Relaxed structures from a DFT study of Pb on Al's site in Al4Sb3As (P-43m)

They can include metastable forms and reference structures, such as a clean host or a free molecule. Learned potentials proposed many of the starting structures, and made any amorphous part.

A periodic cell (Al23As6PbSb18, charge +1), relaxed in r2SCAN+rVV10:
48
Lattice="-6.0351 -6.0351 6.0351 -6.0351 6.0351 6.0351 -6.0351 0 -12.0703" pbc="T T T"
Al -7.521 1.4 -7.443
Sb -8.915 -2.892 -6.193
As -6.013 0.014 -6.027
Sb -9.064 3.02 -6.028
Al -7.438 -1.416 -4.563
Al -10.623 1.443 -4.587
Al -4.573 1.456 -4.584
Pb -10.584 -4.519 -4.545
Sb -9.053 0 -3.024
Sb -3.028 -0.019 -3.033
Sb -12.063 3.023 -3.032
Sb -6.023 3.004 -3.008
Sb -12.226 -2.883 -2.878
Al -13.466 1.399 -1.484
Al -10.589 -1.41 -1.403
Al -4.59 -1.445 -1.442
Al -7.48 1.439 -1.448
Al -10.645 4.547 -1.402
Sb -9.045 -3.019 0.006
As -12.048 0.021 0.027
As -6.036 -0.004 -0.008
Sb -9.041 3 0.011
Al -13.466 -1.486 1.413
Al -7.478 -1.44 1.44
Al -4.604 1.45 1.425
Al -7.479 4.585 1.442
Al -10.604 1.455 1.476
Sb -6.044 -3.015 3.01
Sb -9.048 -0.016 3.021
Sb -3.025 0.011 2.988
Sb -12.064 3.016 3.023
Sb -6.047 3 3
Sb -14.963 -0.133 3.133
Al -7.519 -4.575 4.549
Al -4.626 -1.406 4.547
Al -10.623 -1.444 4.59
Al -7.487 1.444 4.58
Al -13.47 1.466 4.633
Al -4.584 4.551 4.552
As -6.126 5.95 5.943
Sb -9.063 -3.024 6.027
As -6.036 0.015 6.034
Sb -9.068 2.999 6.022
As -12.054 -0.007 6.054
Al -7.525 -1.41 7.436
Al -10.631 1.456 7.484
Al -7.52 4.553 7.481
Sb -9.07 0.006 9.051

A periodic cell (Al23As6PbSb18, charge -1), relaxed in r2SCAN+rVV10:
48
Lattice="-6.0351 -6.0351 6.0351 -6.0351 6.0351 6.0351 -6.0351 0 -12.0703" pbc="T T T"
Al -10.567 -1.399 -7.471
Al -7.484 1.515 -7.482
As -6.013 0.082 -6.057
Sb -8.905 -2.84 -6.047
As -12.056 0.009 -6.014
Sb -9.06 3.042 -6
Pb -10.826 -4.681 -4.775
Al -7.402 -1.347 -4.557
Al -10.615 1.462 -4.568
Al -4.601 1.507 -4.627
Al -13.505 -1.404 -4.525
Sb -3.093 0.013 -3.088
Sb -6.035 -2.987 -2.984
Sb -15.093 0.033 -2.958
Sb -9.041 0.031 -2.992
Sb -12.052 3.04 -3.013
Sb -12.078 -2.84 -2.855
Al -4.564 -1.449 -1.435
Al -13.497 1.508 -1.406
Al -7.48 1.479 -1.436
Al -10.604 4.625 -1.434
Al -10.596 -1.346 -1.339
Sb -9.014 -2.968 0.037
As -6.032 -0.006 -0.025
Sb -9.075 3.017 0.019
As -12.076 0.068 0.079
Al -4.574 1.416 1.386
Al -13.522 -1.411 1.5
Al -7.448 -1.421 1.492
Al -10.623 1.482 1.51
Al -7.501 4.564 1.475
Sb -12.053 -2.996 3.035
Sb -2.991 0.036 2.989
Sb -6.028 2.93 2.953
Sb -6.018 -3.002 3.073
Sb -15.005 0.026 3.128
Sb -9.045 0.013 3.051
Al -7.562 -4.617 4.514
Al -4.6 4.491 4.51
Al -10.596 -1.446 4.626
Al -7.47 1.457 4.619
Al -13.474 1.473 4.656
As -6.466 5.577 5.606
Sb -9.006 -3.006 6.06
As -12.075 -0.038 6.09
Sb -9.139 2.926 6.066
Al -10.676 1.398 7.54
Al -7.571 4.489 7.473

A periodic cell (Al23As6PbSb18, atomic moments summing to 0.5 μB), relaxed in r2SCAN+rVV10 with forces of up to 0.11 eV/Å left:
48
Lattice="-6.0351 -6.0351 6.0351 -6.0351 6.0351 6.0351 -6.0351 0 -12.0703" pbc="T T T"
Al -7.508 1.433 -7.474
Sb -8.894 -2.855 -6.164
As -6.007 0.037 -6.053
Sb -9.065 3.014 -6.03
Pb -10.655 -4.574 -4.621
Al -7.415 -1.393 -4.577
Al -10.623 1.44 -4.594
Al -4.576 1.466 -4.615
Sb -3.05 -0.025 -3.071
Sb -6.034 -3.015 -3.01
Sb -9.049 -0.001 -3.029
Sb -12.061 3.019 -3.041
Sb -6.017 3.002 -3.022
Sb -12.186 -2.85 -2.86
Al -4.585 -1.453 -1.451
Al -13.476 1.435 -1.461
Al -7.483 1.446 -1.46
Al -10.588 -1.393 -1.385
Al -10.629 4.566 -1.428
Sb -9.026 -3.01 0.005
As -12.055 0.031 0.038
As -6.037 -0.008 -0.028
Sb -9.061 2.991 0.002
Al -13.482 -1.472 1.43
Al -7.468 -1.436 1.449
Al -4.59 1.429 1.394
Al -7.487 4.56 1.435
Al -10.614 1.457 1.484
Sb -6.041 -3.019 3.022
Sb -9.049 -0.012 3.026
Sb -3.014 0.006 2.97
Sb -6.043 2.96 2.967
Sb -14.952 -0.103 3.141
Al -7.534 -4.613 4.522
Al -4.593 4.514 4.516
Al -10.617 -1.456 4.593
Al -4.593 -1.412 4.553
Al -7.479 1.438 4.586
Al -13.462 1.453 4.638
As -6.214 5.83 5.835
Sb -9.04 -3.029 6.021
As -6.033 0 6.031
Sb -9.098 2.961 6.021
As -12.055 -0.028 6.066
Al -7.509 -1.417 7.467
Al -10.647 1.43 7.5
Al -7.54 4.515 7.454
Sb -9.065 0.015 9.062

A periodic cell (Al23As6PbSb18, charge -1), relaxed in r2SCAN+rVV10:
48
Lattice="-6.0351 -6.0351 6.0351 -6.0351 6.0351 6.0351 -6.0351 0 -12.0703" pbc="T T T"
Al -10.58 -1.422 -7.49
Al -7.48 1.489 -7.509
Sb -8.869 -2.825 -6.099
As -5.987 0.073 -6.088
As -12.065 -0.01 -6.033
Sb -9.061 3.016 -6.028
Pb -10.749 -4.664 -4.757
Al -13.518 -1.421 -4.55
Al -7.377 -1.353 -4.594
Al -10.617 1.442 -4.592
Al -4.574 1.48 -4.641
Sb -3.082 -0.018 -3.088
Sb -6.037 -3.006 -3.007
Sb -15.102 0.013 -2.972
Sb -9.032 0.009 -3.027
Sb -12.055 3.017 -3.037
Sb -12.091 -2.845 -2.872
Al -7.481 1.457 -1.458
Al -10.596 4.597 -1.465
Al -4.578 -1.471 -1.446
Al -10.58 -1.371 -1.372
Al -13.491 1.479 -1.428
Sb -9.004 -2.993 0.01
As -6.035 -0.02 -0.032
Sb -9.075 2.992 -0.004
As -12.058 0.044 0.05
Al -4.578 1.41 1.381
Al -13.5 -1.447 1.454
Al -7.452 -1.443 1.477
Al -10.62 1.462 1.492
Al -7.505 4.542 1.454
Sb -6.042 2.918 2.948
Sb -12.045 -3.028 3.007
Sb -9.053 -0.01 3.036
Sb -2.999 0.01 2.972
Sb -6.032 -3.028 3.062
Sb -14.965 -0.026 3.115
Al -7.556 -4.65 4.521
Al -4.618 4.48 4.504
Al -10.61 -1.467 4.607
Al -13.461 1.445 4.638
Al -7.484 1.436 4.604
As -6.4 5.626 5.672
Sb -9.017 -3.024 6.039
Sb -9.144 2.914 6.05
As -12.069 -0.055 6.084
Al -7.57 4.475 7.447
Al -10.675 1.387 7.532

A periodic cell (Al47As12PbSb36, charge +1), relaxed in r2SCAN+rVV10:
96
Lattice="6.0351 12.0703 6.0351 6.0351 6.0351 -12.0703 -6.0351 12.0703 -6.0351" pbc="T T T"
Al 1.414 16.616 -13.475
As 0.001 12.074 -12.073
Sb 3.025 15.078 -12.053
As -0.004 18.102 -12.057
Sb 3.017 21.126 -12.064
Al 4.545 10.667 -10.658
Al 1.443 13.514 -10.625
Al -1.457 16.649 -10.622
Al 4.591 16.662 -10.618
Al 1.448 19.555 -10.617
Al 4.589 22.699 -10.618
Sb 0.017 15.1 -9.066
Sb 6.036 15.088 -9.054
Sb 3.021 18.11 -9.056
Sb 0.003 21.125 -9.054
Sb 6.033 21.124 -9.054
Sb 3.016 24.142 -9.051
Sb 6.033 27.154 -9.058
Sb 3.006 12.085 -9.044
Sb 5.889 9.179 -8.925
Al 1.448 10.614 -7.493
Al -1.403 13.485 -7.531
Al 4.588 13.525 -7.482
Al 1.458 16.659 -7.485
Al 7.474 16.661 -7.48
Al 4.589 19.555 -7.483
Al 1.448 22.696 -7.483
Al 7.474 22.697 -7.49
Al 4.585 25.585 -7.484
Al 4.542 7.449 -7.439
Al 7.502 10.668 -7.439
Sb -2.888 15.212 -6.183
As -0.001 6.039 -6.036
Sb 3.006 9.065 -6.022
As 0.014 12.068 -6.041
As 6.025 12.088 -6.016
Sb 3.018 15.09 -6.035
Sb 9.029 15.069 -6.048
As 0.022 18.122 -6.047
As 6.034 18.109 -6.033
Sb 3.025 21.132 -6.043
Sb 9.043 21.126 -6.042
Al 1.447 7.479 -4.594
Al -1.401 10.58 -4.623
Al 4.588 10.624 -4.58
Al 1.455 13.52 -4.589
Al 7.474 13.523 -4.569
Al 10.581 16.617 -4.579
Al -1.403 16.703 -4.571
Al 4.588 16.661 -4.588
Al 1.468 19.558 -4.598
Al 7.477 19.556 -4.588
Al 4.593 22.694 -4.595
Pb -4.546 13.562 -4.545
Sb 3.027 6.05 -3.03
Sb 0.02 9.042 -3.011
Sb 3.017 12.074 -3.018
Sb 0.006 15.091 -3.021
Sb 6.029 15.098 -3.012
Sb 3.02 18.107 -3.02
Sb 9.045 18.102 -3.022
Sb -0.011 21.103 -3.043
Sb 6.029 21.124 -3.021
Sb 3.014 24.137 -3.027
Sb -2.892 11.929 -2.895
Al 1.415 4.631 -1.491
Al -1.458 7.489 -1.46
Al 4.588 19.551 -1.452
Al 1.458 22.651 -1.49
Al 4.59 7.49 -1.449
Al 1.455 10.627 -1.446
Al -1.405 13.543 -1.406
Al 4.588 13.521 -1.448
Al 1.454 16.662 -1.447
Al 7.477 16.659 -1.443
Al -1.444 19.552 -1.445
As -0.006 6.05 -0.008
Sb 3.019 9.052 -0.002
As 0.019 12.067 0.016
As 6.038 12.075 -0.002
Sb 3.017 15.088 -0.003
Sb 9.052 15.089 -0.008
As 0.001 18.102 -0.001
Sb 3.014 21.118 -0.003
Al 1.447 7.489 1.445
Al 4.591 10.626 1.437
Al 7.484 13.522 1.439
Al 4.583 16.662 1.437
Al 1.448 19.547 1.447
Al 1.454 13.526 1.453
Sb 3.017 6.042 3.016
Sb 3.007 12.056 3.005
Sb 6.03 15.09 3.007
Sb 3.016 18.101 3.014
Al 4.552 13.534 4.55
As 5.941 11.972 5.939

A periodic cell (Al47As12PbSb36, charge -1), relaxed in r2SCAN+rVV10 with forces of up to 0.13 eV/Å left:
96
Lattice="6.0351 12.0703 6.0351 6.0351 6.0351 -12.0703 -6.0351 12.0703 -6.0351" pbc="T T T"
Sb 0.005 15.096 -15.092
Al 1.467 16.673 -13.528
Sb 3.06 9.03 -12.057
As 0.015 12.059 -12.077
Sb -3.012 15.081 -12.067
Sb 3.018 15.082 -12.084
As 0.005 18.11 -12.075
Sb 3.03 21.139 -12.058
Al 4.598 10.63 -10.585
Al 1.455 13.52 -10.645
Al -1.443 16.663 -10.63
Al 4.585 16.652 -10.636
Al 1.455 19.556 -10.628
Al 4.593 22.703 -10.605
Sb 3.048 6.036 -9.055
Sb 0.008 9.045 -9.052
Sb 2.994 12.081 -9.06
Sb 0.008 15.075 -9.091
Sb 6.024 15.076 -9.06
Sb 3.03 18.107 -9.06
Sb 0.004 21.123 -9.055
Sb 6.055 21.129 -9.053
Sb -3.016 12.07 -9.028
Sb 3.016 24.15 -9.04
Sb 6.007 9.191 -8.905
Al 4.593 7.512 -7.471
Al 1.443 10.628 -7.481
Al -1.434 13.546 -7.481
Al 4.576 13.51 -7.482
Al 1.458 16.633 -7.518
Al 7.478 16.639 -7.488
Al 4.604 19.557 -7.49
Al 1.455 22.69 -7.477
Al 7.514 22.674 -7.466
Al 4.604 25.59 -7.481
Al 7.491 10.69 -7.406
Sb -2.868 15.224 -6.067
As 0.053 18.112 -6.089
As -0.003 6.025 -6.024
Sb 2.984 9.041 -6.031
Sb -3.018 9.061 -6.034
As -0.002 12.075 -6.033
As 5.984 12.078 -5.984
Sb 8.959 14.992 -6.032
Sb 3.019 15.088 -6.034
As 6.042 18.101 -6.036
Sb 3.053 21.14 -6.039
Pb -4.803 13.397 -4.807
Al 1.49 19.521 -4.658
Al 1.429 7.485 -4.584
Al -1.455 10.638 -4.571
Al 4.555 10.599 -4.579
Al 1.444 13.522 -4.583
Al 10.527 16.547 -4.616
Al -1.37 16.724 -4.583
Al 4.596 16.655 -4.583
Al 7.498 19.546 -4.585
Al 4.603 22.709 -4.573
Al 7.415 13.487 -4.547
Sb 0.006 21.028 -3.114
Sb 0.017 2.996 -2.982
Sb -3.011 6.028 -3.015
Sb 3.014 6.045 -3.044
Sb -0.01 9.046 -3.021
Sb -2.959 12.072 -2.962
Sb 3.012 12.072 -3.008
Sb 0.014 15.103 -3.008
Sb 6.034 15.106 -2.984
Sb -3.01 18.097 -3.013
Sb 3.034 18.114 -3.022
Al 4.591 7.474 -1.463
Al 1.437 10.617 -1.452
Al -1.45 19.556 -1.453
Al 1.423 22.582 -1.547
Al 1.487 4.594 -1.441
Al -1.44 7.475 -1.443
Al -1.439 13.535 -1.441
Al 4.583 13.521 -1.434
Al 1.468 16.667 -1.445
Al 7.502 16.675 -1.437
Al 4.593 19.555 -1.435
As 0.007 6.022 0.004
Sb 3.013 9.04 -0.015
As -0.015 12.065 -0.018
As 6.038 12.066 0.003
Sb 3.021 15.093 0.016
As 0.004 18.106 0.001
Al 4.586 10.604 1.438
Al 1.408 13.511 1.405
Al 1.454 19.552 1.45
Al 1.454 7.471 1.451
Al 7.49 13.511 1.458
Al 4.606 16.639 1.473
Sb 2.941 12.047 2.937
Al 4.503 13.456 4.498
As 5.593 11.583 5.588

A periodic cell (Al47As12PbSb36, atomic moments summing to 0.5 μB), relaxed in r2SCAN+rVV10:
96
Lattice="6.0351 12.0703 6.0351 6.0351 6.0351 -12.0703 -6.0351 12.0703 -6.0351" pbc="T T T"
Sb 0.001 15.096 -15.096
Al 1.442 16.647 -13.499
Sb 3.032 9.047 -12.068
As 0.01 12.076 -12.074
Sb 3.023 15.083 -12.066
As 0.004 18.111 -12.065
Sb 3.023 21.136 -12.06
Al 4.567 10.658 -10.625
Al 1.451 13.525 -10.633
Al -1.447 16.663 -10.624
Al 4.59 16.664 -10.628
Al 1.452 19.562 -10.619
Al 4.594 22.703 -10.613
Sb 3.027 6.038 -9.062
Sb 0.004 9.057 -9.054
Sb 2.999 12.091 -9.051
Sb 0.014 15.093 -9.076
Sb 6.026 15.087 -9.057
Sb 3.027 18.114 -9.057
Sb -3.022 12.072 -9.048
Sb 6.047 21.133 -9.049
Sb 3.023 24.153 -9.048
Sb 5.928 9.211 -8.896
Al 4.565 7.48 -7.454
Al 1.449 10.627 -7.485
Al -1.417 13.514 -7.508
Al 4.582 13.523 -7.48
Al 1.459 16.656 -7.498
Al 7.472 16.655 -7.487
Al 4.596 19.563 -7.486
Al 1.454 22.702 -7.484
Al 7.496 22.695 -7.477
Al 4.596 25.597 -7.481
Al 7.498 10.688 -7.416
Sb -2.86 15.244 -6.146
As 0.043 18.131 -6.062
Sb 3.021 3.023 -6.035
As 0 6.04 -6.029
Sb -3.022 9.061 -6.038
Sb 2.998 9.057 -6.024
As 0.008 12.076 -6.035
As 6.011 12.098 -5.994
Sb 8.999 15.042 -6.047
Sb 3.02 15.098 -6.034
As 6.037 18.11 -6.036
Sb 3.039 21.147 -6.042
Al 1.44 7.489 -4.587
Al -1.425 10.612 -4.596
Al 4.574 10.621 -4.58
Pb -4.627 13.513 -4.628
Al 1.453 13.526 -4.586
Al 7.452 13.52 -4.554
Al 10.557 16.59 -4.605
Al -1.38 16.721 -4.576
Al 4.59 16.668 -4.585
Al 1.484 19.553 -4.622
Al 7.485 19.557 -4.588
Al 4.6 22.709 -4.585
Sb -0.008 21.075 -3.075
Sb 0.006 3.012 -3.008
Sb -3.013 6.038 -3.017
Sb 3.022 6.055 -3.039
Sb 0.008 9.048 -3.015
Sb 6.039 9.063 -3.018
Sb 3.016 12.079 -3.011
Sb 0.014 15.1 -3.015
Sb 6.032 15.113 -2.999
Sb 3.027 18.118 -3.016
Sb -2.89 11.989 -2.894
Al 1.448 4.622 -1.472
Al 4.593 7.487 -1.456
Al -1.45 19.552 -1.453
Al 1.434 22.624 -1.518
Al -1.446 7.488 -1.449
Al 1.446 10.629 -1.448
Al -1.406 13.547 -1.408
Al 4.588 13.527 -1.443
Al 1.461 16.669 -1.445
Al 7.49 16.675 -1.439
Al 4.593 19.562 -1.443
As 0.003 6.042 0.001
Sb 3.017 9.052 -0.013
As 0.016 12.075 0.014
As 6.038 12.074 -0.001
Sb 3.024 15.097 0.006
As 0.002 18.11 -0.001
Al 1.452 7.49 1.448
Al 4.586 10.62 1.433
Al 1.444 13.528 1.44
Al 7.487 13.522 1.446
Al 1.452 19.555 1.447
Al 4.597 16.659 1.455
Sb 3.018 6.035 3.015
Sb 2.981 12.053 2.978
Al 4.53 13.499 4.526
As 5.826 11.847 5.821

A periodic cell (Al47As12PbSb36, charge -1), relaxed in r2SCAN+rVV10:
96
Lattice="6.0351 12.0703 6.0351 6.0351 6.0351 -12.0703 -6.0351 12.0703 -6.0351" pbc="T T T"
Sb 0.005 15.1 -15.085
Al 1.47 16.681 -13.525
Sb 3.062 9.034 -12.057
As 0.019 12.07 -12.073
Sb -3.01 15.086 -12.063
Sb 3.027 15.089 -12.082
As 0.009 18.114 -12.072
Sb 3.033 21.142 -12.051
Al 4.601 10.635 -10.586
Al 1.461 13.529 -10.643
Al -1.439 16.67 -10.626
Al 4.594 16.662 -10.631
Al 1.455 19.565 -10.626
Al 4.598 22.709 -10.603
Sb 3.048 6.038 -9.05
Sb 3.001 12.087 -9.057
Sb 0.021 15.082 -9.087
Sb 6.027 15.077 -9.051
Sb 3.035 18.113 -9.059
Sb 0.009 9.051 -9.047
Sb -3.016 12.074 -9.019
Sb 0.008 21.129 -9.05
Sb 6.051 21.128 -9.042
Sb 3.02 24.15 -9.038
Sb 5.997 9.204 -8.878
Al 4.593 7.516 -7.466
Al 1.45 10.636 -7.481
Al 4.582 13.513 -7.473
Al -1.42 13.553 -7.487
Al 1.463 16.646 -7.512
Al 7.479 16.646 -7.483
Al 4.602 19.56 -7.481
Al 1.456 22.698 -7.475
Al 7.511 22.683 -7.463
Al 4.603 25.595 -7.478
Al 7.492 10.702 -7.398
As 11.672 17.645 -6.428
Sb -2.822 15.254 -6.088
As 0.073 18.131 -6.078
As -0.001 6.033 -6.019
Sb 2.993 9.049 -6.025
Sb -3.013 9.067 -6.03
As 0.004 12.079 -6.032
As 5.994 12.089 -5.97
Sb 8.963 15 -6.029
Sb 3.024 15.094 -6.031
As 6.045 18.103 -6.03
Sb 3.059 21.153 -6.034
Pb -4.775 13.443 -4.798
Al 1.438 7.493 -4.586
Al -1.447 10.646 -4.569
Al 4.561 10.61 -4.575
Al 1.45 13.529 -4.585
Al 10.527 16.552 -4.612
Al -1.353 16.744 -4.58
Al 4.595 16.663 -4.579
Al 1.501 19.544 -4.648
Al 7.499 19.554 -4.582
Al 4.606 22.724 -4.568
Al 7.421 13.503 -4.537
Sb 0.005 21.035 -3.105
Sb 0.016 2.997 -2.973
Sb -3.009 6.033 -3.01
Sb 3.021 6.054 -3.041
Sb 0 9.051 -3.018
Sb 3.014 12.077 -3.003
Sb 0.023 15.106 -3.006
Sb 6.034 15.114 -2.978
Sb -3.009 18.104 -3.01
Sb 3.031 18.116 -3.014
Sb -2.932 12.065 -2.937
Al 4.602 7.48 -1.456
Al 1.42 22.588 -1.541
Al 1.492 4.603 -1.443
Al -1.435 7.484 -1.444
Al 1.442 10.626 -1.445
Al -1.42 13.544 -1.425
Al 4.588 13.524 -1.433
Al 1.468 16.673 -1.437
Al 7.501 16.685 -1.432
Al -1.45 19.564 -1.448
Al 4.594 19.561 -1.433
As 0.01 6.026 0.004
Sb 3.022 9.043 -0.011
As 0.005 12.076 0.002
As 6.039 12.068 0.011
Sb 3.028 15.092 0.019
As 0.007 18.116 0.007
Al 1.454 7.481 1.45
Al 4.587 10.611 1.445
Al 1.424 13.525 1.425
Al 7.49 13.519 1.463
Al 4.61 16.647 1.477
Al 1.456 19.565 1.454
Sb 2.95 12.051 2.951
Al 4.517 13.451 4.517

A periodic cell (Al23As6PbSb18, charge -1), relaxed in r2SCAN+rVV10:
48
Lattice="-6.0351 -6.0351 6.0351 -6.0351 6.0351 6.0351 -6.0351 0 -12.0703" pbc="T T T"
Al -7.534 1.406 -7.507
Sb -8.984 -2.89 -6.264
As -5.969 0.075 -6.077
Sb -9.084 2.996 -6.075
As -11.976 -5.974 -5.953
Al -7.435 -1.381 -4.717
Al -10.631 1.467 -4.59
Al -4.522 1.461 -4.596
Pb -9.563 -3.531 -3.534
Sb -12.12 3.001 -3.051
Sb -6.103 -3.02 -3.012
Sb -9.086 -0.029 -3.046
Sb -3.013 -0.038 -3.032
Sb -6.031 2.973 -3.044
Sb -12.291 -2.894 -2.945
Al -4.617 -1.461 -1.465
Al -13.525 1.407 -1.484
Al -7.511 1.42 -1.475
Al -10.749 -1.383 -1.393
Al -10.678 4.517 -1.431
Sb -9.051 -3.019 -0.059
As -6.044 0.002 -0.015
Sb -9.075 2.975 0.008
As -12.101 0.075 0.075
Al -13.501 -1.514 1.395
Al -7.5 -1.456 1.413
Al -4.583 1.454 1.421
Al -7.484 4.54 1.445
Al -10.631 1.471 1.516
Sb -3.027 -0.034 2.943
Sb -6.11 -3.041 3.011
Sb -9.077 -0.041 3.016
Sb -6.041 2.979 3.007
Sb -14.996 -0.238 3.116
Al -4.663 -1.404 4.51
Al -7.43 -4.722 4.624
Al -10.63 -1.497 4.589
Al -13.461 1.298 4.648
Al -7.518 1.438 4.566
Al -4.695 4.603 4.624
Sb -9.037 -3.069 5.98
As -6.056 0.026 6.018
Sb -9.083 3.004 6.019
As -11.999 -0.056 6.11
Al -7.551 -1.408 7.411
Al -7.447 4.61 7.363
Al -10.615 1.463 7.526
Sb -9.099 -0.035 9.062

A periodic cell (Al23As6PbSb18, charge -1), relaxed in r2SCAN+rVV10 with forces of up to 0.14 eV/Å left:
48
Lattice="-6.0351 -6.0351 6.0351 -6.0351 6.0351 6.0351 -6.0351 0 -12.0703" pbc="T T T"
Al -7.549 1.568 -7.477
Al -10.523 -1.492 -7.409
As -6.057 0.028 -6.119
Sb -9.131 3.063 -5.984
Sb -9.244 -3.144 -5.796
Al -7.541 -1.456 -4.721
Al -4.597 1.427 -4.664
Al -10.675 1.457 -4.546
Pb -11.452 -5.398 -3.8
Sb -6.045 -2.939 -3.066
Sb -9 0.04 -3.063
Sb -3.024 0.012 -3.104
Sb -15.069 0.08 -3.011
Sb -12.12 3.034 -2.998
Sb -12.155 -2.736 -2.888
Al -4.57 -1.43 -1.5
Al -7.454 1.476 -1.486
Al -10.564 -1.306 -1.409
Al -10.553 4.561 -1.446
Al -13.612 1.575 -1.334
As -6.024 0 -0.053
Sb -9.049 -2.991 -0.021
As -12.058 0.084 0.011
Sb -9.042 2.967 0.024
Al -13.448 -1.458 1.402
Al -7.467 -1.432 1.418
Al -4.58 1.409 1.41
Al -7.472 4.583 1.405
Al -10.625 1.461 1.503
Sb -6.022 2.991 2.937
Sb -12.009 -3.024 2.981
Sb -6.001 -2.95 2.999
Sb -9.03 -0.005 3.014
Sb -3.011 -0.002 3.005
Sb -14.829 -0.086 3.138
Al -7.522 -4.535 4.466
Al -10.591 -1.452 4.584
Al -13.428 1.521 4.617
Al -7.454 1.458 4.553
As -6.21 5.883 5.718
Sb -9.03 -3.018 6.042
As -12.038 0.003 6.032
As -6.01 0.027 5.994
Sb -9.111 2.963 5.976
Al -7.5 -1.345 7.447
Al -7.55 4.536 7.388
Al -10.643 1.447 7.495
Al -10.605 -1.47 10.512

A periodic cell (Al23As6PbSb18, charge +1), relaxed in HSE06:
48
Lattice="-6.0351 -6.0351 6.0351 -6.0351 6.0351 6.0351 -6.0351 0 -12.0703" pbc="T T T"
Al -7.524 1.409 -7.45
Sb -8.93 -2.901 -6.171
As -6.014 0.015 -6.032
Sb -9.065 3.02 -6.026
Al -7.441 -1.418 -4.56
Al -10.62 1.444 -4.584
Al -4.568 1.456 -4.582
Pb -10.584 -4.533 -4.547
Sb -9.054 0 -3.025
Sb -3.026 -0.015 -3.032
Sb -12.061 3.022 -3.031
Sb -6.021 3.004 -3.011
Sb -12.206 -2.897 -2.894
Al -13.475 1.409 -1.484
Al -7.484 1.443 -1.453
Al -10.589 -1.414 -1.409
Al -4.587 -1.447 -1.448
Al -10.64 4.545 -1.409
Sb -9.045 -3.019 0.004
As -12.053 0.019 0.024
As -6.037 -0.003 -0.008
Sb -9.043 3.001 0.012
Al -13.474 -1.488 1.422
Al -7.483 -1.442 1.445
Al -4.599 1.454 1.429
Al -7.482 4.583 1.447
Al -10.603 1.456 1.477
Sb -6.044 -3.016 3.01
Sb -9.049 -0.011 3.022
Sb -3.023 0.014 2.989
Sb -12.064 3.016 3.022
Sb -6.045 3.001 3.001
Sb -14.974 -0.12 3.127
Al -7.521 -4.573 4.547
Al -4.619 -1.412 4.542
Al -4.581 4.549 4.549
Al -10.619 -1.448 4.584
Al -7.491 1.448 4.578
Al -13.475 1.467 4.628
As -6.121 5.954 5.949
Sb -9.06 -3.022 6.027
As -6.035 0.01 6.033
Sb -9.068 3.002 6.024
As -12.053 -0.007 6.053
Al -7.527 -1.413 7.445
Al -10.626 1.458 7.489
Al -7.521 4.551 7.487
Sb -9.068 0.009 9.054

A periodic cell (Al23As6PbSb18, net moment 1 μB), relaxed in HSE06:
48
Lattice="-6.0351 -6.0351 6.0351 -6.0351 6.0351 6.0351 -6.0351 0 -12.0703" pbc="T T T"
Al -7.512 1.435 -7.477
Sb -8.894 -2.855 -6.165
As -6.007 0.037 -6.053
Sb -9.065 3.015 -6.03
Pb -10.652 -4.572 -4.617
Al -7.418 -1.396 -4.573
Al -10.62 1.443 -4.59
Al -4.573 1.468 -4.611
Sb -3.05 -0.025 -3.071
Sb -6.034 -3.015 -3.01
Sb -9.049 -0.001 -3.029
Sb -12.061 3.019 -3.041
Sb -6.017 3.002 -3.022
Sb -12.186 -2.85 -2.86
Al -4.582 -1.457 -1.455
Al -13.479 1.438 -1.464
Al -7.487 1.449 -1.463
Al -10.585 -1.396 -1.389
Al -10.626 4.563 -1.431
Sb -9.026 -3.01 0.005
As -12.055 0.031 0.038
As -6.037 -0.008 -0.028
Sb -9.061 2.991 0.002
Al -13.486 -1.475 1.434
Al -4.586 1.432 1.398
Al -7.49 4.557 1.439
Al -7.471 -1.439 1.452
Al -10.61 1.459 1.487
Sb -6.041 -3.019 3.022
Sb -9.049 -0.012 3.026
Sb -3.014 0.007 2.97
Sb -6.043 2.96 2.967
Sb -14.952 -0.103 3.141
Al -7.537 -4.611 4.519
Al -4.59 -1.415 4.549
Al -4.59 4.511 4.513
Al -10.614 -1.459 4.589
Al -7.482 1.441 4.582
Al -13.465 1.456 4.634
As -6.214 5.83 5.835
Sb -9.039 -3.029 6.02
As -6.033 0 6.031
Sb -9.098 2.962 6.021
As -12.055 -0.028 6.066
Al -7.512 -1.42 7.47
Al -10.643 1.433 7.504
Al -7.544 4.513 7.458
Sb -9.065 0.015 9.063

A periodic cell (Al23As6PbSb18, charge -1), relaxed in HSE06:
48
Lattice="-6.0351 -6.0351 6.0351 -6.0351 6.0351 6.0351 -6.0351 0 -12.0703" pbc="T T T"
Al -10.564 -1.402 -7.475
Al -7.488 1.518 -7.486
As -6.013 0.082 -6.057
Sb -8.905 -2.84 -6.047
As -12.057 0.009 -6.014
Sb -9.06 3.043 -6.001
Pb -10.823 -4.679 -4.772
Al -7.405 -1.35 -4.553
Al -10.612 1.465 -4.565
Al -4.597 1.51 -4.623
Al -13.508 -1.407 -4.521
Sb -3.093 0.014 -3.088
Sb -6.035 -2.987 -2.984
Sb -15.093 0.034 -2.958
Sb -9.041 0.032 -2.992
Sb -12.052 3.04 -3.013
Sb -12.078 -2.84 -2.855
Al -4.561 -1.452 -1.439
Al -13.5 1.51 -1.41
Al -7.484 1.482 -1.439
Al -10.6 4.622 -1.438
Al -10.593 -1.349 -1.343
Sb -9.014 -2.967 0.036
As -6.032 -0.006 -0.025
Sb -9.075 3.018 0.018
As -12.076 0.068 0.079
Al -4.571 1.419 1.389
Al -13.525 -1.414 1.504
Al -7.451 -1.424 1.496
Al -10.619 1.484 1.514
Al -7.504 4.561 1.479
Sb -12.053 -2.996 3.036
Sb -2.992 0.037 2.989
Sb -6.028 2.93 2.953
Sb -6.018 -3.002 3.073
Sb -15.005 0.027 3.128
Sb -9.045 0.013 3.051
Al -7.566 -4.615 4.511
Al -4.597 4.488 4.506
Al -10.593 -1.449 4.623
Al -7.474 1.46 4.615
Al -13.478 1.475 4.653
As -6.466 5.577 5.606
Sb -9.006 -3.006 6.06
As -12.075 -0.039 6.09
Sb -9.139 2.927 6.066
Al -10.672 1.401 7.543
Al -7.575 4.486 7.477
